formula	system	method	remark	result
low-density amorphous InGaZnO4 (5.53 g/cm³)	O atom (bonded to 1 In, 1 Ga and 2 Zn at 1.84 to 2.23 Å), defect-free, melt-quenched sample 2	HSE06 on r2SCAN geometries	such values missed their lab check; a learned potential made the glass	¹⁷O quadrupole coupling constant (C_Q) 2.05 MHz
amorphous In-Zn mixed oxide with a molar In-to-Zn ratio of 5:1	O atom (bonded to 3 In; 2.78 Å from the defect) at an O vacancy holding one H (charge +1; as H on metal; the missing O was bonded to 4 In; nearest metals In at 2.0 Å, In at 2.2 Å, In at 2.8 Å, In at 3.0 Å and In at 3.6 Å)	DFT-r2SCAN	such values missed their lab check; a learned potential made the glass; the sign means little, as η is near 1	¹⁷O quadrupole coupling constant (C_Q) 4.76 MHz; ηQ 0.99
amorphous In-Zn oxide (In:Zn = 1:2)	O atom (bonded to 1 In and 3 Zn; 3.71 Å from the defect) at interstitial H (charge -1; as a hydroxyl; nearest metals Zn at 2.3 Å, Zn at 2.4 Å, Zn at 2.5 Å, In at 2.8 Å and Zn at 3.0 Å)	HSE06 on r2SCAN geometries	such values missed their lab check; a learned potential made the glass; metals trap two of the electrons, and in HSE06 such forms are almost never as stable as charge +1	¹⁷O quadrupole coupling constant (C_Q) 2.27 MHz
amorphous phase of In-Ga-Zn-O with 1:1:2 cation stoichiometry	O atom (bonded to 2 In and 2 Zn; 3.00 Å from the defect) at an O vacancy holding two H (charge +2; as one H on metal and a hydroxyl; the missing O was bonded to 1 In, 1 Ga and 2 Zn; nearest metals In at 2.0 Å, Zn at 2.2 Å, Zn at 2.4 Å, Ga at 2.6 Å and Zn at 3.5 Å)	HSE06 on r2SCAN geometries	such values missed their lab check; a learned potential made the glass; includes a lasting rearrangement of the glass	¹⁷O quadrupole coupling constant (C_Q) 1.15 MHz